crystal  symmetry  theory  result
tetragonal YAuGa<sub>6</sub>  P4/mmm, no. 123  r2SCAN  states at the Fermi level 0.19 per eV per atom
orthorhombic RbGdCdTe<sub>3</sub>  Cmcm, no. 63  r²SCAN+rVV10  largest spin moment within a sphere 7.02 μB; best other order less best altermagnet -0.9 meV per magnetic atom
monoclinic Mo<sub>8</sub>P<sub>5</sub>  Pm, no. 6  r2SCAN  absorption of a small sphere in water (400 to 700 nm) 10 μm²/μm³; absorption of a small sphere in water (700 to 1350 nm) 4.0 μm²/μm³
triclinic SrBiVO<sub>5</sub>  P-1, no. 2  r2SCAN  bulk modulus 41 GPa
tetragonal Mg<sub>3</sub>Pd<sub>12</sub>Zn  P4/mmm, no. 123  r2SCAN  plasma frequency 5.09 eV; rms Fermi velocity 3.95 ×10⁵ m/s; resistivity times mean free path 9.26 ×10⁻¹⁶ Ω m²; lowest plasma frequency 4.90 eV; highest plasma frequency 5.18 eV; resistivity times mean free path along best axis 9.04 ×10⁻¹⁶ Ω m²
cubic Fr<sub>2</sub>KYbI<sub>6</sub>  Fm-3m, no. 225  HSE06  theoretical band gap 1.63 eV
NaAcTe2  R-3m  HSE06  theoretical least direct gap 2.93 eV; theoretical band gap with spin-orbit coupling 2.00 eV; theoretical least direct gap with spin-orbit coupling 2.66 eV
Rb2CuPS4  Fddd  r²SCAN+rVV10  quadrupole coupling size (S) 29.8 MHz; highest NQR line (S) 15.1 MHz
monoclinic RbBeGaBr<sub>4</sub>  P2<sub>1</sub>/m, no. 11  r²SCAN+rVV10  nearest neighbours (Be–Br) 2.17 Å; nearest neighbours (Ga–Br) 2.98 Å; nearest neighbours (Rb–Br) 3.36 Å
orthorhombic La<sub>2</sub>RhGe<sub>3</sub>  Fmmm, no. 69  r2SCAN  volume 22.9 Å³ per atom
orthorhombic Ba<sub>3</sub>In<sub>8</sub>Bi<sub>3</sub>  Immm, no. 71  r²SCAN+rVV10  states at Fermi level with spin-orbit coupling 0.33 per eV per atom
MgReF6  R-3  r2SCAN  sizes of spin moments (with spin-orbit coupling, Re) 1.46 μB; net spin moment (with spin-orbit coupling) 2.94 μB per formula unit
RbBeInBr4  P21/m  r²SCAN+rVV10  hole mass (along b) 0.80 m_e; hole mass (at 2° from [101]) 1.7 m_e; hole mass (at 20° from [10−1]) 13 m_e
Ti2Ru5GaB2  P4/mbm  r2SCAN  mean interband ε2 from 800 to 2500 nm 26
cubic LaAlO<sub>3</sub>  Pm-3m, no. 221  r2SCAN  bulk over shear modulus 1.48; longitudinal sound speed 7.86 km/s; transverse sound speed 4.69 km/s; mean sound speed 5.19 km/s; Debye temperature 698 K; minimum lattice thermal conductivity 2.0 W/(m K)
monoclinic AuBrF<sub>2</sub>  C2/m, no. 12  r²SCAN+rVV10  mean electron effective mass 0.84 electron masses